Computed values

Task: estimate the r2SCAN result for S on O's site next to a vacancy of O in monoclinic HfO2 (P21/c) (charge 0, on the O site with 3 Hf at 2.04 to 2.14 Å).
Answer: q_Bader(Hf) for one atom 3.0 Å from the defect center 2.55 e, q_Bader(O) for one atom 3.3 Å from the defect center -1.36 e, q_Bader(O) for one atom 3.4 Å from the defect center -1.29 e, mean QTAIM charge q(O) of 3 atoms 3.5 Å from the centre of the defect -1.34 e, q_Bader(Hf) for one atom 3.7 Å from the defect center 2.59 e and mean QTAIM charge q(O) of 2 atoms 3.8 Å from the centre of the defect -1.33 e

Task: estimate the r2SCAN+rVV10//rev-vdW-DF2 result for the surface reaction Mo(NH2)(HF)(ads) → Mo(NH2)(ads) + HF(ads) on Mo/N-terminated β-Mo2N(001) (remark: the same calculation in rev-vdW-DF2 missed its lab check; only an estimate, as no saddle converged).
Answer: forward barrier E_a,fwd, referenced to the adsorbed reactant 0.33 eV

Task: estimate the r2SCAN result for the coherent twin boundary on (10-12) in Ti (P63/mmc) (remark: not checked against measurements).
Answer: planar fault energy 377 mJ/m²

Task: estimate the LDA result for La-substituted anatase TiO2 with 2 La on the Ti sublattice and 1 vacancy on the O sublattice per 16 f.u. (lowest arrangement found, stress-free, space group Pm, the ideal anatase cell's axes a ≤ b, single domain at 0 K and fixed strain) (remark: the same calculation in r2SCAN+rVV10 missed its lab check; the anatase cell is partly reconstructed; functionals give different space groups; the cell is polar, so this may be a frozen ferroelectric's response).
Answer: relative permittivity ε_r in the a direction from the D–E chord between ±1 MV/cm 67.4, P_a(1 MV/cm) − P_a(0) 5.88 μC/cm² and a-axis stored energy density U at 1 MV/cm 2.70 J/cm³